{"formula": "In₂BAs₂Sb", "sg": "Imm2, no. 44", "xc": "hybrid DFT (HSE06)", "calculated bandgap energy [eV]": 0.72}
{"formula": "ZrSn₂", "sg": "I4/mcm, no. 140", "xc": "DFT (PBEsol)", "electronic density of states near the Fermi level (within about 0.2 eV) [states/eV per atom]": 0.504, "stiffness matrix element C11 [GPa]": 54.32, "stiffness matrix element C12 [GPa]": 64.79, "stiffness matrix element C13 [GPa]": 30.18, "stiffness matrix element C33 [GPa]": 101.4, "stiffness matrix element C44 [GPa]": 42.06}
{"formula": "ReAlGe", "sg": "P4/nmm", "xc": "DFT (r2SCAN)", "remark": "doubtful", "hole effective mass m_h* harmonically averaged over directions [m0]": 0.250}
{"formula": "NbPt₂", "sg": "Immm, no. 71", "case": "+1.5% shear strain between [100] and [001]", "xc": "PET-OMAD-S (machine-learned potential)", "frequency of the lowest Γ-point optical mode (negative values denote imaginary frequencies) [cm⁻¹]": 102.0}
{"formula": "MgCd3Se2Te2", "sg": "Cmm2", "xc": "DFT (PBEsol)", "hole effective mass m_h* harmonically averaged over directions [m0]": 0.216, "Hill shear modulus [GPa]": 14.10, "VRH-averaged elastic modulus E [GPa]": 38.25, "VRH Poisson's ratio": 0.356, "polycrystalline P-wave velocity [km/s]": 3.471}
{"formula": "Ca₂MgS₃", "sg": "Cc, no. 9", "xc": "vdW-DF-cx", "effective mass of electrons [m0]": 0.34}
{"formula": "Fr₂Ga₂P₂O", "sg": "C2/m, no. 12", "xc": "DFT (r2SCAN)", "average volume per atom [Å^3/atom]": 26.1}
{"formula": "Sc₂IrAg", "sg": "P4/mmm, no. 123", "xc": "DFT (r2SCAN)", "formation enthalpy [eV per atom]": -0.69}